{"compound": "LiHg3", "system": "(0001) film, about 7 Å thick", "method": "AM05", "calculated electronic band gap [eV]": 0.00}
{"compound": "Ag1 Au2 Pd3", "space_group": "No. 38", "method": "TPSS", "calculated electronic band gap [eV]": 0.00}
{"compound": "Ag2 In1", "space_group": "No. 166", "system": "(11-20) slab, 6.3 Å thick film", "method": "r²SCAN", "calculated electronic band gap [eV]": 0.00}
{"compound": "Be1 P2 Si1", "system": "(11-20) film, slab thickness of about 11 Å, surface indexed in the ordered cell", "method": "HSE03", "calculated electronic band gap [eV]": 0.61}